## AlGa2ScO6 (R3), +2.4% strain along the [0001] axis, no transverse cell relaxation
GLLB-SC results
me*: 0.42 m₀